When RbKAu4As2 in I-4 is calculated with r2SCAN+rVV10, the conduction-band effective mass is 0.30 m_0.
When Cs3(AsF6)F in P4/mbm is calculated with r2SCAN, the conduction-band effective mass is 29.00 m_0.